Compound & Space group & Method & Degree of elongation of the equilibrium particle shape & Equilibrium morphology flatness & Wulff area fraction of the main facet family [%] & Area-weighted mean surface energy from the Wulff construction [J/m^2] & Energy of formation of a 5 nm nanocrystal [eV/atom] & Equilibrium morphology sphericity \\
\hline
titanium nitride Ti6N & P-31m & r²SCAN & 1.21 & 1 & 38 & 2.162 & -0.341 & 0.95 \\
copper zirconium telluride Cu2ZrTe3 & C2/m & r²SCAN+rVV10 & 1.37 & 1.481 & 35 & 0.46 & -0.494 & 0.85 \\